Computed values

gaseous SbMe3, name: trimethylantimony by binary-encounter-Bethe (BEB) theory on Hartree-Fock orbitals with an ωB97M-V threshold (remark: not checked against measurements) => total electron-impact ionization cross section at 10 eV 0.489 Å², total electron-impact ionization cross section at 12 eV 1.26 Å², total electron-impact ionization cross section at 15 eV 2.67 Å², total electron-impact ionization cross section at 20 eV 5.93 Å², total electron-impact ionization cross section at 30 eV 10.3 Å², total electron-impact ionization cross section at 50 eV 13.4 Å²
gaseous Hf(OMe)3(SMe), name: (methanethiolato)trimethoxohafnium by binary-encounter-Bethe (BEB) theory on Hartree-Fock orbitals with an ωB97M-V threshold (remark: not checked against measurements; Hartree-Fock's electronic state may differ from DFT's) => total electron-impact ionization cross section at 10 eV 0.398 Å², total electron-impact ionization cross section at 12 eV 1.16 Å², total electron-impact ionization cross section at 15 eV 3.41 Å², total electron-impact ionization cross section at 20 eV 7.98 Å², total electron-impact ionization cross section at 30 eV 15.2 Å², total electron-impact ionization cross section at 50 eV 21.4 Å²
gaseous WCl3(OH), name: trichloro(hydroxo)tungsten by binary-encounter-Bethe (BEB) theory on Hartree-Fock orbitals with an ωB97M-V threshold (remark: not checked against measurements; Hartree-Fock's electronic state may differ from DFT's) => total electron-impact ionization cross section at 10 eV 0.153 Å², total electron-impact ionization cross section at 12 eV 0.394 Å², total electron-impact ionization cross section at 15 eV 1.49 Å², total electron-impact ionization cross section at 20 eV 4.97 Å², total electron-impact ionization cross section at 30 eV 9.75 Å², total electron-impact ionization cross section at 50 eV 13.7 Å²
gaseous AlMe2(NMe2), name: (dimethylamido)dimethylaluminium by binary-encounter-Bethe (BEB) theory on Hartree-Fock orbitals with an ωB97M-V threshold (remark: not checked against measurements) => total electron-impact ionization cross section at 10 eV 0.360 Å², total electron-impact ionization cross section at 12 eV 0.907 Å², total electron-impact ionization cross section at 15 eV 2.34 Å², total electron-impact ionization cross section at 20 eV 6.22 Å², total electron-impact ionization cross section at 30 eV 11.7 Å², total electron-impact ionization cross section at 50 eV 16.1 Å²
gaseous Ni(MeCp)(OH), name: hydroxo(methylcyclopentadienyl)nickel by binary-encounter-Bethe (BEB) theory on Hartree-Fock orbitals with an ωB97M-V threshold (remark: not checked against measurements; its ionization threshold is unsure; Hartree-Fock's electronic state may differ from DFT's) => total electron-impact ionization cross section at 10 eV 0.373 Å², total electron-impact ionization cross section at 12 eV 1.03 Å², total electron-impact ionization cross section at 15 eV 2.32 Å², total electron-impact ionization cross section at 20 eV 5.46 Å², total electron-impact ionization cross section at 30 eV 10.4 Å², total electron-impact ionization cross section at 50 eV 15.1 Å²
gaseous Zn(allyl)Me, name: (allyl)(methyl)zinc by binary-encounter-Bethe (BEB) theory on Hartree-Fock orbitals with an ωB97M-V threshold (remark: not checked against measurements) => total electron-impact ionization cross section at 10 eV 0.359 Å², total electron-impact ionization cross section at 12 eV 0.925 Å², total electron-impact ionization cross section at 15 eV 2.26 Å², total electron-impact ionization cross section at 20 eV 5.13 Å², total electron-impact ionization cross section at 30 eV 9.27 Å², total electron-impact ionization cross section at 50 eV 12.7 Å²
gaseous GeH2Et2, name: diethylgermane by binary-encounter-Bethe (BEB) theory on Hartree-Fock orbitals with an ωB97M-V threshold (remark: not checked against measurements) => total electron-impact ionization cross section at 10 eV 0.0143 Å², total electron-impact ionization cross section at 12 eV 0.401 Å², total electron-impact ionization cross section at 15 eV 1.86 Å², total electron-impact ionization cross section at 20 eV 5.38 Å², total electron-impact ionization cross section at 30 eV 10.5 Å², total electron-impact ionization cross section at 50 eV 14.5 Å²
gaseous In(O2CH)2, name: bis(formato)indium by binary-encounter-Bethe (BEB) theory on Hartree-Fock orbitals with an ωB97M-V threshold (remark: not checked against measurements) => total electron-impact ionization cross section at 10 eV 0.134 Å², total electron-impact ionization cross section at 12 eV 0.330 Å², total electron-impact ionization cross section at 15 eV 0.997 Å², total electron-impact ionization cross section at 20 eV 2.84 Å², total electron-impact ionization cross section at 30 eV 6.36 Å², total electron-impact ionization cross section at 50 eV 10.2 Å²
gaseous AlH(NMe2)2, name: bis(dimethylamido)hydridoaluminium by binary-encounter-Bethe (BEB) theory on Hartree-Fock orbitals with an ωB97M-V threshold (remark: not checked against measurements) => total electron-impact ionization cross section at 10 eV 0.427 Å², total electron-impact ionization cross section at 12 eV 1.07 Å², total electron-impact ionization cross section at 15 eV 2.68 Å², total electron-impact ionization cross section at 20 eV 6.68 Å², total electron-impact ionization cross section at 30 eV 12.7 Å², total electron-impact ionization cross section at 50 eV 17.7 Å²
gaseous SnBr2I, name: dibromoiodotin by binary-encounter-Bethe (BEB) theory on Hartree-Fock orbitals with an ωB97M-V threshold (remark: not checked against measurements) => total electron-impact ionization cross section at 10 eV 0.162 Å², total electron-impact ionization cross section at 12 eV 0.992 Å², total electron-impact ionization cross section at 15 eV 4.05 Å², total electron-impact ionization cross section at 20 eV 8.50 Å², total electron-impact ionization cross section at 30 eV 13.4 Å², total electron-impact ionization cross section at 50 eV 16.4 Å²
gaseous ZnCl, name: zinc monochloride by binary-encounter-Bethe (BEB) theory on Hartree-Fock orbitals with an ωB97M-V threshold (remark: not checked against measurements) => total electron-impact ionization cross section at 10 eV 0.127 Å², total electron-impact ionization cross section at 12 eV 0.418 Å², total electron-impact ionization cross section at 15 eV 1.47 Å², total electron-impact ionization cross section at 20 eV 2.99 Å², total electron-impact ionization cross section at 30 eV 4.80 Å², total electron-impact ionization cross section at 50 eV 6.18 Å²
gaseous GeCl3(NHMe), name: trichloro(methylamino)germane by binary-encounter-Bethe (BEB) theory on Hartree-Fock orbitals with an ωB97M-V threshold (remark: not checked against measurements) => total electron-impact ionization cross section at 10 eV 0.0163 Å², total electron-impact ionization cross section at 12 eV 0.258 Å², total electron-impact ionization cross section at 15 eV 1.59 Å², total electron-impact ionization cross section at 20 eV 5.40 Å², total electron-impact ionization cross section at 30 eV 10.9 Å², total electron-impact ionization cross section at 50 eV 15.5 Å²
gaseous SnMe3(tBu), name: (tert-butyl)trimethyltin by binary-encounter-Bethe (BEB) theory on Hartree-Fock orbitals with an ωB97M-V threshold (remark: not checked against measurements) => total electron-impact ionization cross section at 10 eV 0.314 Å², total electron-impact ionization cross section at 12 eV 1.10 Å², total electron-impact ionization cross section at 15 eV 2.96 Å², total electron-impact ionization cross section at 20 eV 8.49 Å², total electron-impact ionization cross section at 30 eV 16.3 Å², total electron-impact ionization cross section at 50 eV 22.5 Å²
gaseous VH2, name: vanadium dihydride by binary-encounter-Bethe (BEB) theory on Hartree-Fock orbitals with an ωB97M-V threshold (remark: not checked against measurements; its ionization threshold is unsure; Hartree-Fock's electronic state may differ from DFT's) => total electron-impact ionization cross section at 10 eV 0.487 Å², total electron-impact ionization cross section at 12 eV 1.19 Å², total electron-impact ionization cross section at 15 eV 2.32 Å², total electron-impact ionization cross section at 20 eV 3.70 Å², total electron-impact ionization cross section at 30 eV 5.07 Å², total electron-impact ionization cross section at 50 eV 5.72 Å²
gaseous AgS, name: silver monosulfide by binary-encounter-Bethe (BEB) theory on Hartree-Fock orbitals with an ωB97M-V threshold (remark: not checked against measurements; Hartree-Fock's electronic state may differ from DFT's) => total electron-impact ionization cross section at 10 eV 0.483 Å², total electron-impact ionization cross section at 12 eV 1.42 Å², total electron-impact ionization cross section at 15 eV 2.68 Å², total electron-impact ionization cross section at 20 eV 4.74 Å², total electron-impact ionization cross section at 30 eV 7.27 Å², total electron-impact ionization cross section at 50 eV 9.00 Å²
gaseous SbHMe, name: hydrido(methyl)antimony by binary-encounter-Bethe (BEB) theory on Hartree-Fock orbitals with an ωB97M-V threshold (remark: not checked against measurements) => total electron-impact ionization cross section at 10 eV 0.441 Å², total electron-impact ionization cross section at 12 eV 1.23 Å², total electron-impact ionization cross section at 15 eV 2.52 Å², total electron-impact ionization cross section at 20 eV 4.53 Å², total electron-impact ionization cross section at 30 eV 7.00 Å², total electron-impact ionization cross section at 50 eV 8.42 Å²
gaseous SOCl, name: chlorooxosulfur by binary-encounter-Bethe (BEB) theory on Hartree-Fock orbitals with an ωB97M-V threshold (remark: not checked against measurements) => total electron-impact ionization cross section at 10 eV 0.0181 Å², total electron-impact ionization cross section at 12 eV 0.158 Å², total electron-impact ionization cross section at 15 eV 0.701 Å², total electron-impact ionization cross section at 20 eV 2.15 Å², total electron-impact ionization cross section at 30 eV 4.44 Å², total electron-impact ionization cross section at 50 eV 6.49 Å²
gaseous As(OEt)3, name: triethoxyarsine by binary-encounter-Bethe (BEB) theory on Hartree-Fock orbitals with an ωB97M-V threshold (remark: not checked against measurements) => total electron-impact ionization cross section at 10 eV 0.0783 Å², total electron-impact ionization cross section at 12 eV 0.364 Å², total electron-impact ionization cross section at 15 eV 1.86 Å², total electron-impact ionization cross section at 20 eV 6.45 Å², total electron-impact ionization cross section at 30 eV 14.1 Å², total electron-impact ionization cross section at 50 eV 21.0 Å²
gaseous La(SMe)3, name: tris(methanethiolato)lanthanum by binary-encounter-Bethe (BEB) theory on Hartree-Fock orbitals with an ωB97M-V threshold (remark: not checked against measurements; Hartree-Fock's electronic state may differ from DFT's) => total electron-impact ionization cross section at 10 eV 0.616 Å², total electron-impact ionization cross section at 12 eV 2.98 Å², total electron-impact ionization cross section at 15 eV 6.50 Å², total electron-impact ionization cross section at 20 eV 12.2 Å², total electron-impact ionization cross section at 30 eV 19.4 Å², total electron-impact ionization cross section at 50 eV 24.8 Å²
gaseous CuCl(NMe3), name: chloro(trimethylamine)copper by binary-encounter-Bethe (BEB) theory on Hartree-Fock orbitals with an ωB97M-V threshold (remark: not checked against measurements; its ionization threshold is unsure; Hartree-Fock's electronic state may differ from DFT's) => total electron-impact ionization cross section at 10 eV 0.437 Å², total electron-impact ionization cross section at 12 eV 1.21 Å², total electron-impact ionization cross section at 15 eV 2.47 Å², total electron-impact ionization cross section at 20 eV 5.38 Å², total electron-impact ionization cross section at 30 eV 10.2 Å², total electron-impact ionization cross section at 50 eV 14.8 Å²
gaseous Hf(SH)4, name: tetrakis(sulfanyl)hafnium by binary-encounter-Bethe (BEB) theory on Hartree-Fock orbitals with an ωB97M-V threshold (remark: not checked against measurements; Hartree-Fock's electronic state may differ from DFT's) => total electron-impact ionization cross section at 10 eV 0.0143 Å², total electron-impact ionization cross section at 12 eV 1.00 Å², total electron-impact ionization cross section at 15 eV 3.97 Å², total electron-impact ionization cross section at 20 eV 9.04 Å², total electron-impact ionization cross section at 30 eV 15.0 Å², total electron-impact ionization cross section at 50 eV 18.9 Å²
gaseous Te(OH)(OMe), name: hydroxo(methoxo)tellurium by binary-encounter-Bethe (BEB) theory on Hartree-Fock orbitals with an ωB97M-V threshold (remark: not checked against measurements) => total electron-impact ionization cross section at 10 eV 0.439 Å², total electron-impact ionization cross section at 12 eV 0.973 Å², total electron-impact ionization cross section at 15 eV 2.01 Å², total electron-impact ionization cross section at 20 eV 4.07 Å², total electron-impact ionization cross section at 30 eV 7.23 Å², total electron-impact ionization cross section at 50 eV 9.85 Å²
gaseous Ta(GeH3)Cl4, name: tetrachloro(germyl)tantalum by binary-encounter-Bethe (BEB) theory on Hartree-Fock orbitals with an ωB97M-V threshold (remark: not checked against measurements; Hartree-Fock's electronic state may differ from DFT's) => total electron-impact ionization cross section at 10 eV 0.0752 Å², total electron-impact ionization cross section at 12 eV 0.428 Å², total electron-impact ionization cross section at 15 eV 2.19 Å², total electron-impact ionization cross section at 20 eV 7.31 Å², total electron-impact ionization cross section at 30 eV 14.0 Å², total electron-impact ionization cross section at 50 eV 19.1 Å²
gaseous GaClI2, name: chlorodiiodogallium by binary-encounter-Bethe (BEB) theory on Hartree-Fock orbitals with an ωB97M-V threshold (remark: not checked against measurements) => total electron-impact ionization cross section at 10 eV 0.0206 Å², total electron-impact ionization cross section at 12 eV 0.979 Å², total electron-impact ionization cross section at 15 eV 3.65 Å², total electron-impact ionization cross section at 20 eV 7.71 Å², total electron-impact ionization cross section at 30 eV 12.3 Å², total electron-impact ionization cross section at 50 eV 15.2 Å²
gaseous RhO, name: rhodium monoxide by binary-encounter-Bethe (BEB) theory on Hartree-Fock orbitals with an ωB97M-V threshold (remark: not checked against measurements; Hartree-Fock's electronic state may differ from DFT's) => total electron-impact ionization cross section at 10 eV 0.0884 Å², total electron-impact ionization cross section at 12 eV 0.570 Å², total electron-impact ionization cross section at 15 eV 1.60 Å², total electron-impact ionization cross section at 20 eV 3.14 Å², total electron-impact ionization cross section at 30 eV 5.17 Å², total electron-impact ionization cross section at 50 eV 6.85 Å²
gaseous CoS2, name: cobalt disulfide by binary-encounter-Bethe (BEB) theory on Hartree-Fock orbitals with an ωB97M-V threshold (remark: not checked against measurements; Hartree-Fock's electronic state may differ from DFT's; a ground state's spin is unsure) => total electron-impact ionization cross section at 10 eV 0.167 Å², total electron-impact ionization cross section at 12 eV 0.921 Å², total electron-impact ionization cross section at 15 eV 2.74 Å², total electron-impact ionization cross section at 20 eV 5.17 Å², total electron-impact ionization cross section at 30 eV 8.10 Å², total electron-impact ionization cross section at 50 eV 10.1 Å²
gaseous PtBr2(CO)2, name: dibromodicarbonylplatinum by binary-encounter-Bethe (BEB) theory on Hartree-Fock orbitals with an ωB97M-V threshold (remark: not checked against measurements; Hartree-Fock's electronic state may differ from DFT's) => total electron-impact ionization cross section at 10 eV 0.134 Å², total electron-impact ionization cross section at 12 eV 1.19 Å², total electron-impact ionization cross section at 15 eV 3.44 Å², total electron-impact ionization cross section at 20 eV 7.05 Å², total electron-impact ionization cross section at 30 eV 12.4 Å², total electron-impact ionization cross section at 50 eV 16.8 Å²
gaseous (SiMe2OMe)2O, name: 1,3-dimethoxytetramethyldisiloxane by binary-encounter-Bethe (BEB) theory on Hartree-Fock orbitals with an ωB97M-V threshold (remark: not checked against measurements) => total electron-impact ionization cross section at 10 eV 0.0123 Å², total electron-impact ionization cross section at 12 eV 0.295 Å², total electron-impact ionization cross section at 15 eV 1.78 Å², total electron-impact ionization cross section at 20 eV 7.28 Å², total electron-impact ionization cross section at 30 eV 16.1 Å², total electron-impact ionization cross section at 50 eV 23.9 Å²
gaseous InCl2(SMe), name: dichloro(methanethiolato)indium by binary-encounter-Bethe (BEB) theory on Hartree-Fock orbitals with an ωB97M-V threshold (remark: not checked against measurements) => total electron-impact ionization cross section at 10 eV 0.0563 Å², total electron-impact ionization cross section at 12 eV 0.509 Å², total electron-impact ionization cross section at 15 eV 2.37 Å², total electron-impact ionization cross section at 20 eV 6.15 Å², total electron-impact ionization cross section at 30 eV 11.0 Å², total electron-impact ionization cross section at 50 eV 15.1 Å²
gaseous ZnMe(OMe), name: methoxo(methyl)zinc by binary-encounter-Bethe (BEB) theory on Hartree-Fock orbitals with an ωB97M-V threshold (remark: not checked against measurements) => total electron-impact ionization cross section at 10 eV 0.0670 Å², total electron-impact ionization cross section at 12 eV 0.436 Å², total electron-impact ionization cross section at 15 eV 1.28 Å², total electron-impact ionization cross section at 20 eV 3.34 Å², total electron-impact ionization cross section at 30 eV 6.47 Å², total electron-impact ionization cross section at 50 eV 9.32 Å²
gaseous Ni(PF3)2, name: bis(trifluorophosphine)nickel by binary-encounter-Bethe (BEB) theory on Hartree-Fock orbitals with an ωB97M-V threshold (remark: not checked against measurements; its ionization threshold is unsure; Hartree-Fock's electronic state may differ from DFT's) => total electron-impact ionization cross section at 10 eV 0.118 Å², total electron-impact ionization cross section at 12 eV 0.359 Å², total electron-impact ionization cross section at 15 eV 0.884 Å², total electron-impact ionization cross section at 20 eV 2.03 Å², total electron-impact ionization cross section at 30 eV 5.67 Å², total electron-impact ionization cross section at 50 eV 10.1 Å²
gaseous AsFBr, name: bromofluoroarsenic by binary-encounter-Bethe (BEB) theory on Hartree-Fock orbitals with an ωB97M-V threshold (remark: not checked against measurements) => total electron-impact ionization cross section at 10 eV 0.138 Å², total electron-impact ionization cross section at 12 eV 0.404 Å², total electron-impact ionization cross section at 15 eV 1.56 Å², total electron-impact ionization cross section at 20 eV 3.38 Å², total electron-impact ionization cross section at 30 eV 5.86 Å², total electron-impact ionization cross section at 50 eV 7.76 Å²